{"formula": "Sc4CdZnO8", "sg": "No. 216", "case": "neutral zinc-on-scandium antisite (Zn_Sc), 28-atom supercell, referenced to the pure elements", "xc": "r²SCAN+D3(BJ)-ATM", "defect formation energy [eV]": 7.69}
{"formula": "CdSnAs2", "sg": "P-4m2", "xc": "PBEsol", "cell volume per atom [Å³/atom]": 27.8}
{"formula": "K2Sc2Bi2Se", "sg": "I4/mmm", "case": "neutral Sc vacancy, 35-atom cell, from the pure elements", "xc": "HSE06", "remark": "doubtful: it includes the strain energy of another functional's geometry", "defect formation energy [eV]": 2.24}
{"formula": "LaPd4Ge2", "sg": "No. 136", "xc": "r2SCAN", "cell volume per atom [Å³/atom]": 17.7}
{"formula": "Ag4Hf2S4TeSe", "sg": "No. 8", "xc": "HSE06", "density ρ [g/cm3]": 6.373, "mean nearest-neighbour distance [angstrom]": 2.496, "a-axis length [angstrom]": 19.83, "b-axis lattice constant [angstrom]": 3.907, "c-axis lattice parameter [angstrom]": 7.561, "angle β between the conventional lattice vectors a and c [deg]": 92.14}
{"formula": "Sc4PtNi2Au (11-20)", "sg": "No. 166", "case": "slab thickness = 9.1 Å", "xc": "r²SCAN+rVV10", "remark": "doubtful: it includes the strain energy of another functional's geometry", "specific surface energy [J m⁻²]": 1.52}
{"formula": "AgCu2Al (100)", "sg": "No. 59", "case": "slab thickness = 8.6 Å", "xc": "r2SCAN", "workfunction [eV]": 4.78}
{"formula": "FeOs3In12", "sg": "Amm2", "xc": "PET-OMat-S (machine-learned potential)", "isotropic shear modulus μ (Hill approximation) [GPa]": 49.12, "VRH Young's modulus [GPa]": 124.1, "highest Gamma-point phonon wavenumber of the calculated cell [1/cm]": 242.1, "mixing energy relative to OsIn3 and FeIn3 in the P42/mnm structure [meV/atom]": 3.815, "νH": 0.263, "longitudinal sound speed in the polycrystalline material [km/s]": 4.094}
{"formula": "V3Cr4W", "sg": "No. 229", "xc": "MACE-MPA-0 (machine-learned potential)", "mixing energy relative to V3W5 and V3Cr5 in the Im-3m structure [meV/atom]": -28.66, "νH": 0.331, "longitudinal sound speed in the polycrystalline material [km/s]": 7.029, "vt (polycrystal) [km/s]": 3.532, "Debye temperature from elastic constants [K]": 502.4}
{"formula": "CsBr2 (110)", "sg": "No. 139", "case": "slab thickness = 13.8 Å", "xc": "HSE06", "calculated band gap [eV]": 3.21}
{"formula": "MgCdHgTe3", "sg": "Cm", "case": "(010) surface, 9.2 Å film", "xc": "HSEsol", "calculated band gap [eV]": 2.12}
{"formula": "L12 TiPt3", "sg": "Pm-3m", "xc": "rev-vdW-DF2", "DOS within ~0.4 eV of EF [states/eV per atom]": 0.784}
{"formula": "Fe2Pd8Au (001)", "sg": "No. 12", "case": "slab thickness = 11.8 Å", "xc": "HSE12", "DOS within ~0.2 eV of EF [states/eV per atom]": 0.252, "degree of spin polarisation around EF [%]": -37.65, "largest on-site spin moment [μB]": 3.938}
{"formula": "Fe4CoGa2", "sg": "No. 166", "case": "osmium atom occupying an iron lattice site (Os_Fe) (next to 3 Co, 7 Fe and 4 Ga), 1/16 substitution", "xc": "HSE06", "remark": "doubtful", "total magnetic moment per cell [μB]": 48.78}
{"formula": "V3PdCu", "sg": "No. 107", "case": "neutral copper vacancy (Vac_Cu), 25-atom supercell, referenced to the pure elements", "xc": "PBEsol", "defect formation energy [eV]": 1.28}
{"formula": "Hf2Co2In", "case": "(100) thin film, ~7 Å thick, indexed on the ordered crystal's axes, outermost Co replaced by Mn", "xc": "HSEsol", "DOS within ~0.2 eV of EF [states/eV per atom]": 0.433, "degree of spin polarisation around EF [%]": 36.17, "largest on-site spin moment [μB]": 4.220}
{"formula": "Sc4Ir3Ag", "sg": "No. 166", "xc": "PET-OMat-S (machine-learned potential)", "lowest zone-center optical phonon frequency (negative if imaginary) [1/cm]": 78.99}
{"formula": "Ge5Si2C", "sg": "No. 6", "xc": "GFN1-xTB (tight binding)", "DOS within ~0.4 eV of EF [states/eV per atom]": 0.161}
{"formula": "Nb3CrFe8", "sg": "No. 8", "xc": "HSE06", "remark": "doubtful: the cell isn't fully relaxed", "DOS within ~0.4 eV of EF [states/eV per atom]": 0.540, "degree of spin polarisation around EF [%]": -12.02, "largest on-site spin moment [μB]": 3.743}
{"formula": "CoPdSi4", "sg": "No. 166", "xc": "OFR2", "DOS within ~0.4 eV of EF [states/eV per atom]": 0.204}
{"formula": "TaNb2VN4", "sg": "No. 25", "case": "hafnium atom occupying a tantalum lattice site (Hf_Ta), 1/4 substitution", "xc": "PBEsol", "calculated energy gap between occupied and unoccupied states [eV]": 0.000}
{"formula": "Ta4Nb4Mo", "sg": "I4/mmm", "case": "(110) surface, 13.8 Å film", "xc": "rev-vdW-DF2", "DOS within ~0.2 eV of EF [states/eV per atom]": 1.241}
{"formula": "RuFeIrSi (110)", "sg": "No. 216", "case": "slab thickness = 4.2 Å", "xc": "HSE06", "calculated band gap [eV]": 0.00}
{"formula": "Zr2TaSe6", "sg": "P-1", "case": "Br substituting for Se (next to 2 Ta and 1 Zr), 1 in 24", "xc": "SOGGA11", "DOS within ~0.4 eV of EF [states/eV per atom]": 0.306}
{"formula": "MgCd4S3Te2 (100)", "sg": "No. 119", "case": "slab thickness = 8.6 Å", "xc": "HSE12s", "calculated band gap [eV]": 2.12}
{"formula": "V2NbMoTe8", "sg": "Pmm2", "case": "Sn substituting for V (site 1 of 2), 1 in 4", "xc": "r²SCAN+rVV10", "DOS within ~0.4 eV of EF [states/eV per atom]": 0.481, "degree of spin polarisation around EF [%]": 5.75, "largest on-site spin moment [μB]": 1.581}
{"formula": "Ba2Sr2Pd", "sg": "No. 123", "case": "neutral interstitial hydrogen atom (H_i), 30-atom supercell, referenced to the pure elements", "xc": "PBEsol", "defect formation energy [eV]": -0.62}
{"formula": "ScTiIr", "sg": "No. 62", "xc": "r²SCAN-L", "DOS within ~0.4 eV of EF [states/eV per atom]": 0.948}
{"formula": "Cd3Zn2SSe4", "sg": "No. 160", "xc": "r²SCAN+D4", "me* [m_e]": 0.12}
{"formula": "CaZnSe2", "sg": "No. 65", "xc": "r2SCAN", "ΔEf [eV atom⁻¹]": -1.34}
{"formula": "Pt2Cu5Zn", "sg": "No. 55", "case": "neutral zinc-on-platinum antisite (Zn_Pt), supercell size: 32 atoms", "xc": "r2SCAN", "mean outward relaxation of the nearest neighbours around the defect [angstrom]": -0.014, "largest atomic shift in the host crystal [angstrom]": 0.046}
{"formula": "Sc2V3O8 (100)", "sg": "No. 12", "case": "slab thickness = 5.0 Å", "xc": "MACE-MPA-0 (machine-learned potential)", "specific surface energy [J m⁻²]": 1.17}